First-principles data

HSE06 on r²SCAN geometries gives an In atom (bonded to 6 O at 2.10 to 2.26 Å) in a-InGaZnO4 (cooling rate 3 K/ps) (defect-free, melt-quenched sample 1) (remark: such values missed their lab check, which had only other elements; a learned potential made the glass) a C_Q(¹¹⁵In) of -80 MHz.